Calculated properties

We ran r²SCAN on NaFe4Pt2(100) surface in P4_2/mnm and found that its E_surf is 1.4 J/m2.
We ran r²SCAN on KGd2H2S2(001) surface in I4/mmm and found that its E_surf is 0.3 J/m2.